Computed values

Ru2Al3 [I4/mmm], Cl migration by the interstitial mechanism by r²SCAN+rVV10 on rescaled r²SCAN geometries (remark: not checked against measurements; reaching this path from the most stable site may cost more) => E<sub>m</sub> in the (001) plane (w/o ZPE) 1.78 eV, ZPE-corrected (001) in-plane migration barrier (ZPE from r2SCAN) 1.76 eV
bare Cu(111), bis(cyclopentadienyl)ruthenium adsorbed on a full inhibitor layer of acetic acid (bound by AcOH → C2H3O2* + ½ H2; 6.7 per nm²), 1.48 nm² cell by r²SCAN+rVV10 (remark: not checked against measurements) => adsorption energy of the intact molecule, negative when bound -0.45 eV
amorphous InGaZnO4 of low density (5.53 g/cm³), Ga atom (with a share of the trapped electrons; neighbours O at 1.87, 1.87 and 1.88 Å; nearest metal In at 2.60 Å; 3.42 Å from the defect) at interstitial H (charge -1; as a hydroxyl; nearest metals Zn at 2.3 Å, In at 2.6 Å, Zn at 2.9 Å, In at 2.9 Å and Ga at 2.9 Å) by r²SCAN ΔSCF (remark: not checked against measurements; a learned potential made the glass; metals trap two of the electrons, and in HSE06 such forms are almost never as stable as charge +1; without the cell's charged background, about 0.2 eV higher per unit of positive charge) => core-electron binding energy shift ΔCEBE of Ga 2p from the Ga mean in the defect-free film -0.29 eV
amorphous In-Zn-O with In:Zn = 1:5, 12 O atoms (those within 4 Å of the defect) at an O vacancy holding one H (charge +1; as H on metal; the missing O was bonded to 4 Zn; nearest metals Zn at 2.0 Å, Zn at 2.1 Å, Zn at 2.2 Å, Zn at 2.6 Å and Zn at 3.6 Å) by DFT (r2SCAN) (remark: not checked against measurements; a learned potential made the glass; includes a lasting rearrangement of the glass; without the cell's charged background, about 0.2 eV higher per unit of positive charge) => mean O 1s binding energy shift in the initial-state approximation, relative to the same atoms without the defect 0.12 eV
solid Ni(C6H9O2)2 (C6H9O2 has SMILES CC(=O)C(C)=C(C)[O-]), molecular crystal, space group P-1, 1 formula unit per primitive cell by PBE0-D4//rev-vdW-DF2 (remark: the same calculation in rev-vdW-DF2 missed its lab check on differences between like compounds; melting and decomposition are ignored; this method overstates metal-organics' vapor pressures, on average over tenfold; a free molecule has an imaginary mode) => base-10 logarithm of the vapor pressure in Pa at 25 °C -4.3, base-10 logarithm of the vapor pressure in Pa at 125 °C 1.1, base-10 logarithm of the vapor pressure in Pa at 175 °C 2.9, base-10 logarithm of the vapor pressure in Pa at 225 °C 4.3, temperature at which the vapour pressure of the solid reaches 1 Torr 424 K
amorphous In-Zn oxide (In:Zn = 5:1), O atom (bonded to 3 In and 1 Zn at 2.05 to 2.28 Å), defect-free, quenched sample 2 by HSE06 on r²SCAN geometries (remark: such values missed their lab check; a learned potential made the glass) => ¹⁷O C_Q 3.36 MHz
Bi-doped SiGe (F-43m, 7.3×10²⁰ cm⁻³, 3.12% of Si sites substituted), ordered alloy, periodic array of neutral dopants, at the undoped r2SCAN lattice by DFT (r2SCAN) (remark: the same calculation in HSE06 missed its lab check) => spin-orbit-induced relative change in m*<sub>opt</sub> of the undoped host at equivalent rigid-band electron doping 0.0 %
gas-phase reaction CoCp2 → Co + [CH]1[CH][CH][CH]([CH]2[CH][CH][CH][CH]2)[CH]1 by ωB97M(2)//PBE0-D3(BJ) (remark: the same calculation in ωB97M-V missed its lab check on main-group barriers; the saddle lies below the separated products; a ground state's spin is unsure; a bond opens before this saddle, over an unknown barrier; the products need a change of spin) => single-step activation enthalpy at 298 K 316.9 kJ/mol
gas-phase reaction CH2CHNH2 → C2H2 + NH3 by r²SCAN-D4//PBE0-D3(BJ) (remark: not checked against measurements) => 298 K enthalpy of reaction 156.3 kJ/mol
WS<sub>2</sub> (2H polytype, P63/mmc) containing 5.7×10²⁰ As atoms per cm³ on 1.56% of its S lattice sites, bulk layered crystal, periodic array of neutral dopants, at the undoped r2SCAN+rVV10 lattice, no spin-orbit coupling by r²SCAN on r²SCAN+rVV10 geometries (remark: not checked against measurements) => energy of the conduction valley at 0.25 of the way from K to H relative to the band edge (undoped host) 0.168 eV, change on doping in the energy of the conduction valley at 0.25 of the way from K to H relative to the band edge 0.010 eV
an isolated pair of neutral Si and V atoms, lowest electronic state found, classical scattering by the repulsive part of the potential, Si striking V at rest, by laboratory energy by scalar-relativistic r²SCAN (remark: not checked against measurements) => S<sub>n</sub> at 155 eV 219 eV Å², S<sub>n</sub> at 465 eV 388 eV Å², S<sub>n</sub> at 1551 eV 581 eV Å², S<sub>n</sub> at 4654 eV 779 eV Å²
NiAl(110) (clean surface), surface Ni atom (bonded to 6 Al and 4 Ni, and to Ga of the adsorbate; 0.2 Å below the adsorbate-free surface's top heavy atom) beside intact adsorbed GaCl3, coverage 1.08 per nm² by r²SCAN ΔSCF on r²SCAN+rVV10 geometries (remark: its lab check passed, but had no case like this; at best metastable, as a reacted form is lower) => binding energy of the Ni 2p3/2 photoemission line (zero at the Fermi level, calibrated using one measured line) 853.19 eV, binding energy offset of the nickel 2p3/2 photoemission peak from the substrate's own peak 0.32 eV, Ni 2p3/2 CLS in the initial-state approximation, relative to the substrate peak 0.29 eV, final-state (screening) contribution to the Ni 2p3/2 binding energy shift from the substrate line 0.03 eV